Calculated properties

| formula | symmetry | system | method | remark | result |
|---|---|---|---|---|---|
| CH3NH adsorbed on the Si-terminated (10-11) surface of hexagonal MoSi2 | - | - | RPBE//rev-vdW-DF2 | the same calculation in rev-vdW-DF2 missed its lab check | formation energy (against CH4(g), NH3(g) and H2(g)) 0.51 eV |
| the gas-phase reaction Al(N(CH3)2)2Cl → Al(N(CH3)2)Cl + N(CH3)2 | - | - | ωB97M-V//PBE0-D3(BJ) | not checked against measurements | reaction enthalpy at 298 K 388.4 kJ/mol |
| CH3I/RuAl(100) (Al-terminated) | - | - | detailed balance with unit sticking on optB88-vdW//rev-vdW-DF2 | the same calculation in rev-vdW-DF2 missed its lab check on binding energies | log10 of the desorption rate constant in s⁻¹ (200 °C) 9.6; log10 of the desorption rate constant in s⁻¹ (300 °C) 10.4; log10 of the desorption rate constant in s⁻¹ (400 °C) 10.9 |
| β-Ga2O3 | - | Bi on the Ga site (BiGa), 4i Wyckoff site, 6 O neighbours, mean distance 2.00 Å | hybrid DFT (HSE06) | a charge may not be stable | zero phonon line (electron capture at charge +1) 2.13 eV; relaxation energy (electron capture at charge +1) 1.00 eV; mean phonon energy (electron capture at charge +1) 74 meV; lower bound on the Huang Rhys factor (electron capture at charge +1) 13.5; classical barrier to nonradiative capture (electron capture at charge +1) 0.32 eV; emission peak if radiative (electron capture at charge +1) 1.12 eV |
| the reaction SiH2(CH3)2* → SiH2CH3* + CH3* on Co(0001) | - | - | RPBE//rev-vdW-DF2 | the path may rise further; it probably has a faster way to split; only an estimate, as no saddle converged; further bonds break past the saddle | energy of the transition state relative to the gas-phase reactant 0.47 eV |
| cubic Mo | No. 229 | unsupported (110) film with a thickness of 0.22 nm, made, 1 atom thick, at 300 K, current in the [1-1-1] direction | PBEsol on rescaled r2SCAN geometries | not checked against measurements; the relaxation wasn't fully converged; functionals differ widely on its moments | ballistic conductance per width 10.8 G₀/nm; ballistic conductance per cross-sectional area 3.78 ×10¹⁵ S/m²; ratio to the bulk's ballistic conductance per area 2.93; ratio to the bulk's conductivity (at the same constant relaxation time) 2.39 |
| aqueous-phase reaction of OH⁻ and N(CH3)4⁺ with the silicon cluster model Si(SiH3)(OH)2-SiH3 that breaks the Si–Si bond | - | explicit solvation by 3 extra waters, 1 molar etchant in preassociated form, associative channel | r2SCAN-D4/SMD//B3LYP-D4 | this method missed its lab check | Gibbs energy barrier at 25 °C (largest rise from the reactants or any minimum reached first) 57.8 kJ/mol; log10 of the Eyring rate per bond in s⁻¹ (25 °C, 1 mol/L of preassociated etchant) 2.7 |
| isolated system of one neutral beryllium atom and one neutral argon atom | - | lowest electronic state found, relative to the separated-atom limit | scalar-relativistic Hartree-Fock | not checked against measurements | interaction energy (2.2 Å apart) 1.192 eV; interaction energy (2.4 Å apart) 0.834 eV; interaction energy (2.6 Å apart) 0.566 eV; interaction energy (2.8 Å apart) 0.373 eV; interaction energy (3 Å apart) 0.240 eV; interaction energy (3.25 Å apart) 0.135 eV |